| crystal | space group | system | functional | substitution energy [eV] |
|---|---|---|---|---|
| palladium tin germanide (Pd5SnGe) | P4/mmm | Mg atom occupying a Sn lattice site, 1 out of 4 | DFT-r2SCAN | -0.18 |